First-principles data

Compound & Theory & Remark & Formation energy (against CH4(g) and H2(g)) [eV] \\
\hline
cyclo[CCCH2CH2CCCH2CH] adsorbed on Ru(0001) & RPBE//rev-vdW-DF2 & the same calculation in rev-vdW-DF2 missed its lab check & 10.11 \\